{"formula": "amorphous InGaZnO4 of low density (5.24 g/cm³)", "case": "mean spectrum of 8 random O atoms, defect-free, quenched sample 7, 1 eV broadening, energy scale calibrated to ZnO's measured peak", "xc": "r2SCAN with a full core hole", "remark": "such values missed their lab check; a learned potential made the glass", "onset of the O K-edge absorption (where the cross-section reaches 0.25 Mb) [eV]": 532.40, "centroid of the O K-edge absorption (over 528 to 548 eV) [eV]": 538.67, "peak energy of the O K-edge absorption (the only peak) [eV]": 535.3}
{"formula": "amorphous phase of In-Ga-Zn-O with 1:2:1 cation stoichiometry", "case": "O atom (neighbours Ga at 1.85 Å (which has 4 O), Ga at 2.08 Å (5 O), In at 2.12 Å (5 O); 2.16 Å from the defect) at an O vacancy (charge +2; the missing O was bonded to 1 In and 3 Ga; nearest metals In at 2.0 Å, Ga at 2.3 Å, Ga at 2.3 Å, Ga at 2.6 Å and Ga at 3.4 Å), broadened by 1 eV, energy scale aligned to the experimental peak of ZnO", "xc": "r2SCAN with half a core hole", "remark": "such values missed their lab check; a learned potential made the glass; includes a lasting rearrangement of the glass", "onset of the O K-edge absorption (where the cross-section reaches 0.25 Mb) [eV]": 531.53, "centroid of the O K-edge absorption (over 528 to 548 eV) [eV]": 538.66, "peak energy of the O K-edge absorption (1st of 3 peaks) [eV]": 534.2, "peak energy of the O K-edge absorption (2nd of 3 peaks) [eV]": 537.4, "peak energy of the O K-edge absorption (3rd of 3 peaks) [eV]": 546.1}
{"formula": "amorphous phase of In-Ga-Zn-O with 4:2:3 cation stoichiometry", "case": "hydroxyl's O at interstitial H (charge +1)", "xc": "r2SCAN with a full core hole", "remark": "such values missed their lab check; a learned potential made the glass; some sites aren't minima in HSE06; some sites include a lasting rearrangement of the glass", "onset of the O K-edge absorption (where the cross-section reaches 0.25 Mb, with 1 eV broadening, calibrated to ZnO's measured peak, mean over 24 sites) [eV]": 533.34, "onset of the O K-edge absorption (where the cross-section reaches 0.25 Mb, with 1 eV broadening, calibrated to ZnO's measured peak, lowest of 24 sites) [eV]": 532.55, "onset of the O K-edge absorption (where the cross-section reaches 0.25 Mb, with 1 eV broadening, calibrated to ZnO's measured peak, highest of 24 sites) [eV]": 533.95, "scatter (1σ) of the onset of the O K-edge absorption (over 24 sites) [eV]": 0.31, "onset of the O K-edge absorption (where the cross-section reaches 0.25 Mb, with 1 eV broadening, calibrated to ZnO's measured peak, mean over the 6 sites where it's bonded to 2 In and 1 Zn) [eV]": 533.28, "onset of the O K-edge absorption (where the cross-section reaches 0.25 Mb, with 1 eV broadening, calibrated to ZnO's measured peak, mean over the 4 sites where it's bonded to 3 In) [eV]": 533.28}
{"formula": "amorphous phase of In-Ga-Zn-O with 3:1:1 cation stoichiometry", "case": "O atom (neighbours In at 2.13 Å (which has 5 O), In at 2.13 Å (6 O), In at 2.14 Å (6 O), In at 2.35 Å (5 O)), pristine, quenched model 8, 1 eV broadening, energies calibrated against the measured ZnO peak", "xc": "r2SCAN with half a core hole", "remark": "such values missed their lab check; a learned potential made the glass", "onset of the O K-edge absorption (where the cross-section reaches 0.25 Mb) [eV]": 531.64, "centroid of the O K-edge absorption (over 528 to 548 eV) [eV]": 538.38, "peak energy of the O K-edge absorption (1st of 3 peaks) [eV]": 533.3, "peak energy of the O K-edge absorption (2nd of 3 peaks) [eV]": 538.4, "peak energy of the O K-edge absorption (3rd of 3 peaks) [eV]": 539.8}
{"formula": "amorphous In-Zn oxide (In:Zn = 1:1)", "case": "O atom (neighbours Zn at 1.95 Å (which has 4 O), Zn at 2.00 Å (5 O), In at 2.20 Å (6 O), In at 2.35 Å (6 O)), defect-free, quenched sample 6, 1 eV broadening, energy scale calibrated to ZnO's measured peak", "xc": "LAK with a full core hole on r2SCAN geometries", "remark": "such values missed their lab check; a learned potential made the glass", "onset of the O K-edge absorption (where the cross-section reaches 0.25 Mb) [eV]": 531.54, "centroid of the O K-edge absorption (over 528 to 548 eV) [eV]": 538.38, "peak energy of the O K-edge absorption (1st of 3 peaks) [eV]": 534.0, "peak energy of the O K-edge absorption (2nd of 3 peaks) [eV]": 540.2, "peak energy of the O K-edge absorption (3rd of 3 peaks) [eV]": 544.0}
{"formula": "amorphous Ga-Zn-O with Ga:Zn = 2:1", "case": "O atom (of a hydroxyl; neighbours Ga at 1.84 Å (which has 4 O), Zn at 1.89 Å (4 O); H at 0.987 Å; 0.99 Å from the defect) at interstitial H (charge +1; as a hydroxyl; nearest metals Zn at 2.4 Å, Ga at 2.5 Å, Ga at 2.8 Å, Ga at 2.8 Å and Ga at 2.9 Å), broadened by 1 eV, energy scale aligned to the experimental peak of ZnO", "xc": "LAK with a full core hole on r2SCAN geometries", "remark": "such values missed their lab check; a learned potential made the glass; includes a lasting rearrangement of the glass", "onset of the O K-edge absorption (where the cross-section reaches 0.25 Mb) [eV]": 534.25, "centroid of the O K-edge absorption (over 528 to 548 eV) [eV]": 539.92, "peak energy of the O K-edge absorption (1st of 2 peaks) [eV]": 537.5, "peak energy of the O K-edge absorption (2nd of 2 peaks) [eV]": 539.3}
{"formula": "amorphous In-Zn-O with In:Zn = 5:1", "case": "O atom (neighbours In at 2.08 Å (which has 5 O), In at 2.11 Å (5 O), In at 2.27 Å (6 O), In at 2.27 Å (5 O)), pristine, quenched model 2, 1 eV broadening, energies calibrated against the measured ZnO peak", "xc": "LAK with a full core hole on r2SCAN geometries", "remark": "such values missed their lab check; a learned potential made the glass", "onset of the O K-edge absorption (where the cross-section reaches 0.25 Mb) [eV]": 531.72, "centroid of the O K-edge absorption (over 528 to 548 eV) [eV]": 538.36, "peak energy of the O K-edge absorption (1st of 3 peaks) [eV]": 533.7, "peak energy of the O K-edge absorption (2nd of 3 peaks) [eV]": 535.7, "peak energy of the O K-edge absorption (3rd of 3 peaks) [eV]": 537.9}
{"formula": "amorphous Ga-Zn-O with Ga:Zn = 1:1", "case": "O atom (neighbours Ga at 1.81 Å (which has 4 O), Ga at 1.85 Å (4 O), Zn at 1.98 Å (5 O)), pristine, quenched model 1, 1 eV broadening, energies calibrated against the measured ZnO peak", "xc": "r2SCAN with a full core hole", "remark": "such values missed their lab check; a learned potential made the glass", "onset of the O K-edge absorption (where the cross-section reaches 0.25 Mb) [eV]": 532.47, "centroid of the O K-edge absorption (over 528 to 548 eV) [eV]": 538.70, "peak energy of the O K-edge absorption (1st of 2 peaks) [eV]": 536.8, "peak energy of the O K-edge absorption (2nd of 2 peaks) [eV]": 540.5}